Computed values

DFT-r2SCAN gives a high-temperature monoclinic bismuth(III) phosphate(010) slab (outermost layer O, subsurface BiPO2, from the bulk band edges) an electron affinity of 3.28 eV.
DFT-HSE06 gives the (010) surface of C2H4CuN8O2 [P-1] (ending in NH over N, from the bulk band edges) an electron affinity of 3.91 eV.
DFT-HSE06 predicts that the (110) surface of AgCuIn2S4 [I-4] (ending in S over AgIn, from the bulk band edges) has an electron affinity of 4.79 eV.
DFT-HSE06 gives a Bi2SeS2(011) slab [Immm] (outermost layer S, subsurface Bi, from the bulk band edges) an electron affinity of 4.38 eV.
DFT-HSE06 predicts that a cubic Ca3AsN(210) slab (outermost layer a half-occupied layer of CaAs, subsurface Ca2N, from the bulk band edges) has an electron affinity of 1.54 eV.
DFT-r2SCAN gives a double perovskite Sr2TmSbO6(001) slab (outermost layer O, subsurface 2 Sr, from the bulk band edges) (remark: 4f levels left out) an electron affinity of -0.08 eV.
DFT-HSE06 gives a ZnGaON(110) slab [Pca21] (outermost layer ZnO, subsurface ZnO, from the bulk band edges) an electron affinity of 3.80 eV.
DFT-HSE06 gives a CuCd2GaTe4(110) slab [I-42m] (outermost layer Cd2Te2, subsurface CuGaTe2, from the bulk band edges) an electron affinity of 4.07 eV.